DFT results

acetic acid adsorbed on hydroxylated wurtzite ZnO(0001), with 5.6 bridging OH per nm², undissociated, 0.92 molecules/nm² by r²SCAN+rVV10 (remark: the slab has an unscreened polarization field; at best metastable, as a reacted form is lower in r2SCAN+rVV10; a bond of the surface opens) → length of the shortest adsorbate-to-surface O-Zn bond 1.93 angstrom, length of the shortest adsorbate-to-surface C-O bond 1.46 angstrom, shortest H-bond length, O-H···O, measured from the adsorbate's H to the acceptor O 1.75 angstrom, largest Δr(C–O) upon adsorption 0.135 angstrom, largest Δr(O–H) upon adsorption 0.027 angstrom, largest Δr(C–C) upon adsorption 0.026 angstrom